DFT results

Compound, Symmetry, Functional, Result
monoclinic Hf₅ZrS₈, Cm, r2SCAN, theoretical density 7.58 g/cc; signed distance to the hull of all other phases (positive above) 60 meV per atom; cohesive energy (E_coh) 6.07 eV atom⁻¹; N(E_F) 0.30 per eV per atom
tetragonal Hg₅TeS₄, I4̄, r²SCAN+rVV10, theoretical density 7.69 g/cc; signed distance to the hull of all other phases (positive above) 44 meV per atom; cohesive energy (E_coh) 2.03 eV atom⁻¹
Na(NH3)I, P21/m, r²SCAN+rVV10, theoretical density 2.74 g/cc; signed distance to the hull of all other phases (positive above) 7 meV per atom; cohesive energy (E_coh) 3.13 eV atom⁻¹
Ca4SnAs4, P-43n, r2SCAN, theoretical density 3.93 g/cc; signed distance to the hull of all other phases (positive above) 39 meV per atom; cohesive energy (E_coh) 3.67 eV atom⁻¹